DFT results

Within GGA-PBEsol, a neutral Mg vacancy in Mg (Fm-3m) (36-atom cell, from the pure elements) is found to have an E_form of 0.90 eV. Experiment gives Mg (P63/mmc) a vacancy formation energy of 0.89 eV (single-vacancy assignment uncertain).